Computed values

Q: What does RPBE//r²SCAN+rVV10 give for the etch step (*O)3SiH + HF(g) + H2O(g) → (*O)2SiHF + *OH + H2O(g) (HF breaking the Si-O back bond, with H2O as the proton's relay) on α-cristobalite SiO2(101) with 4.9 Si-H per nm² (1.63 nm² slab model) (remark: not checked against measurements; a better way to the gas may need less)?
A: The E_des of the gaseous product is 0.14 eV.